Simulation summary

the aqueous cleavage of the Si-N bond of Si(OH)2F-NHSiH3 (a cluster model of silicon nitride) by water, 3 further explicit waters, in pure water, associative path | PBE0-D3(BJ)/SMD//B3LYP-D4 (remark: this method missed its lab check; in ωB97M-V/SMD it lies below a neighboring minimum, so is no barrier from that side) | TS2 free energy referenced to the free reactants (H-transfer step, T = 25 °C) 39.9 kJ mol⁻¹
TaSi2 thermal ALD (substrate: Si-terminated TaSi2(10-12), first pulse: Ta(N(CH3)2)5, second pulse: SiH3CH3), doses: 10 Pa for 2 s then 100 Pa for 10 s, with 5 s purges | a mean-field microkinetic model on RPBE//rev-vdW-DF2 (worse than guessing on published processes) (remark: this model missed its lab check; the model has no sink for the precursor's carbon, so any that stays limits growth; saturation is unsure, as dense layers rebuild the surface; no growth of TaSi2, with solid TaC favoured; that may be false, as this functional puts deposition too far uphill) | net per-cycle Si growth at 100 °C 0.00 atoms/nm² | net per-cycle Ta growth at 100 °C 0.00 atoms/nm²
clean Ru(0001) surface, bis(ethylcyclopentadienyl)ruthenium adsorbed on a full inhibitor layer of methanesulfonic acid (bound by MeSO3H → CH3SO3* + ½ H2; 5.7 per nm²), 1.57 nm² cell | transition-state theory on r²SCAN+rVV10 (remark: not checked against measurements; the reference layer relaxed to a lower form; with estimated vibrations) | Arrhenius E_des for intact molecular desorption at 250 °C 0.73 eV | log10(ν_des / s⁻¹) for desorption of the intact molecule at 250 °C 18.2 | log10(k_des/s⁻¹) for molecular desorption at 150 °C 9.6 | log10(k_des/s⁻¹) for molecular desorption at 250 °C 11.2 | log10(k_des/s⁻¹) for molecular desorption at 350 °C 12.4
cerium-doped o-Hf0.5Zr0.5O2 (Pbcn), dopant content 6.25% of cation sites, clamped to the polar phase's (001) plane at -1% biaxial strain, in its own lowest orientation, one quasi-random Hf15Zr15Ce2O64 cell | r²SCAN+rVV10 (remark: not checked against measurements) | total energy relative to the ferroelectric orthorhombic (Pca2_1) film 77.7 meV per formula unit